First-principles data

Formula; Symmetry; System; Functional; Remark; Result
Ge2Sn2S3Se; R3m; +3.38% shear strain between [1-100] and [0001]; r²SCAN; doubtful: it relaxed to a cell whose proportions differ from the given one's by over 8%; calculated E_gap 0.02 eV
cubic NiCuTe; F-43m, cubic; -; SevenNet-l3i5 (machine-learned potential); without LO-TO splitting; top zone-centre optical mode 171 cm^-1
AuAsO4; I-4; -; HSE; -; mean atomic volume 13.9 Å³/atom
hexagonal VFeBi; P63/mmc, hexagonal; -; GGA-PBEsol; doubtful; net magnetic moment μ 0.49 μB/atom
CoNi2Si3P6; C2; -; GGA-PBEsol; -; bulk modulus B 119 GPa
tetragonal BaCaH2N2; I41md, tetragonal; -; TPSS; -; effective mass of electrons 0.31 m_0
SrRhO6I; P312; -; LDA; -; calculated E_gap 1.47 eV
monoclinic Zn2CdHgS3Se; Pm, monoclinic; (001) plane strained biaxially by +2.4%, remaining dimensions unchanged; r²SCAN; -; lowest optical-branch frequency at the BZ center (negative for an imaginary mode) 31.11 cm^-1